DFT (r2SCAN) run on Ru2ThSi2(001) slab (I4/mmm, #139), a different cut finished: surface energy γ = 1.78 J/m²
DFT (PBE) run on OsRe(001) slab (Pmma, #51) finished: surface energy γ = 3.00 J/m²
optB86b-vdW run on CdCuI3(10-10) slab (P-3m1, #164) finished: surface energy γ = 0.25 J/m²
r2SCAN+rVV10 run on Ba2IrPtGa2 (P4mm), (001) surface finished: surface energy γ = 0.37 J/m²
r2SCAN+rVV10 run on CaC6(0001) slab (R-3m, #166), a different cut finished: surface energy γ = 0.82 J/m²
DFT (r2SCAN) run on Sn2Au4Cs(010) slab (Fmm2, #42), a different cut finished: surface energy γ = 0.37 J/m²
DFT (r2SCAN) run on AcAlGe (Imma), (112) surface finished: surface energy γ = 0.86 J/m²
DFT (r2SCAN) run on full-Heusler SnZrNi2(111) slab, nonmagnetic calculation finished: surface energy γ = 1.74 J/m²
DFT (r2SCAN) run on Cu4BaAs2(0001) slab (R-3m, #166) finished: surface energy γ = 0.84 J/m²
DFT (r2SCAN) run on BaSrCu4 (P6/mmm), (0001) surface finished: surface energy γ = 0.81 J/m²
r2SCAN+rVV10 run on BiScLi(001) slab (P4/nmm, #129) finished: surface energy γ = 0.34 J/m²
DFT (r2SCAN) run on Pt3Ba(0001) slab (R-3m, #166), a different cut finished: surface energy γ = 1.00 J/m²